Computed values

* YScGaN3 (space group Imm2), at 5 GPa: LDA hole mass (harmonic mean over directions) 0.464 m_e